First-principles data

Task: estimate the r²SCAN+rVV10 result for the band of the bend of OH bonded to Si (mixed with the Si-O stretch of OH bonded to Si; motion of the slab's own bonds; one mode per cell) at the reacting site after the step O-H* + SiHCl3 → O-SiHCl2* + HCl on a-SiO2 (4.1 OH/nm²) (in-plane cell area of 1.5 nm²) (remark: not checked against measurements; one small patch, and a learned potential made the glass; the product may have lower forms).
Answer: IR intensity per cell with the field normal to the surface 85 km/mol